Computed values

compound  case  method  remark  ground-state IAO charge of In [e]
HfO2 on InGaZnO4 (both amorphous)  In atom (bonded to 5 O at 2.03 to 2.26 Å; 3.2 Å from the defect's centre; 0.2 Å into the amorphous InGaZnO4 from the interface) at an O vacancy (charge +2; 1.9 Å into the amorphous HfO2 from the interface) in a stack  HSE06 hybrid DFT  one small model of the interface; includes a wider rearrangement of the stack; atoms move off their sites; the defect has rebonded away from its first site  1.20